Calculations on AgH4C2N3Se2 in P21/c with HSE06+D3(BJ) (remark: doubtful) yield a harmonic mean of the directional hole effective masses of 1.104 m₀. Calculations on high-pressure clinoenstatite (MgO₃Si) in C2/c ([001], [010] shear strain component = +3.6%) with TASK (remark: doubtful) yield a harmonic mean of the directional hole effective masses of 2.905 m₀. Calculations on triclinic C₁₄H₂₀MnN₂S₁₀ in P-1 with LDA+U yield a harmonic mean of the directional hole effective masses of 1.537 m₀ and a maximum spin magnetic moment on a single atom of 4.389 Bohr magnetons. With rev-vdW-DF2, we obtain for triclinic As₄S₄Si₃Sn in P1 a harmonic mean of the directional hole effective masses of 1.016 m₀.